ωB97X-D3(BJ) gives the gas-phase insertion reaction of SiCl2 with IrCl3 giving Ir(SiCl3)Cl2 an Ir–Cl distance in the product (broken bond) of 3.52 Å, a BO_Mayer(Ir–Cl) of the broken bond in the product of 0.04, a distance between the newly bonded Ir and Si atoms in the product of 2.30 Å, an Ir-Si Mayer BO (bond formed, product) of 1.03, a distance between the newly bonded Si and Cl atoms in the product of 2.03 Å and a Si-Cl Mayer BO (bond formed, product) of 1.23.